First-principles data

[AM05] M-yttrium orthotantalate (C2/c, monoclinic), point defect Sr_Y, substitution level 1/4 (remark: doubtful: the moment doesn't fit the electron count, so bands are partly filled on this k-mesh): net spin moment of the cell = 0.777 μB, largest spin moment on one atom = 0.082 μB
[r2SCAN] tetratantalum hafnium pentacarbide (HfTa4C5) (I4/m, tetragonal), (100) facet, film thickness 10.6 Å: density of states within about 0.2 eV of the Fermi level = 0.326 states/eV per atom
[MACE-MPA-0 (machine-learned potential)] Sc-Cu-Zn compound Sc2Cu2Zn (P4/mbm, tetragonal): shear modulus (Hill average) = 27.22 GPa, Young's modulus (Hill average) = 72.41 GPa, elastic constant C11 = 106.1 GPa, elastic constant C12 = 52.66 GPa, elastic constant C13 = 61.24 GPa, elastic constant C33 = 80.70 GPa
[PBEsol] Cu-Zn compound Cu5Zn6 (Immm, orthorhombic) (remark: without LO-TO splitting): highest zone-center phonon frequency = 243 cm⁻¹
[r2SCAN] Ti-Mo compound Ti4Mo (I4/m, tetragonal), (100) facet, film thickness 7.2 Å: mean distance to the nearest neighbour = 2.638 Å, distance between the film's outermost nuclei = 6.033 Å, shortest distance between two atoms = 2.564 Å
[HSE06] yttrium tin telluride Y5SnTe4 (I4/m, tetragonal), point defect V_Y^0 (next to 1 Sn and 5 Te), 30 atoms per supercell, pure elements as reference (remark: doubtful: it includes the strain energy of another functional's geometry): formation energy = 0.99 eV
[rMS-RPBEl] ZrWMoS6 (Cm), sheet, 2 layers: calculated band gap = 0.33 eV
[HSE06] barium arsenide Ba2As (I4/mmm, tetragonal), (100) facet, film thickness 4.9 Å: work function = 2.18 eV
[TASK] potassium tetrafluorobromate(III) (KBrF4) (I4/mcm, tetragonal), point defect V_F^0, 24 atoms per supercell: net spin moment of the cell = 1 μB, largest spin moment on one atom = 0.443 μB
[HSE06+D3] SbSe2 (C2/m, monoclinic), atomically thin sheet, layer count 1: ionization potential = 5.47 eV
[HSE06] Sc3Ru3BP2 (P-62m, hexagonal), (10-10) facet, film thickness 11.3 Å: density of states within about 0.2 eV of the Fermi level = 0.322 states/eV per atom
[TASK] Ti2GeO6 (P42/mnm, tetragonal), (001) facet, film thickness 4.4 Å: ionization potential = 5.05 eV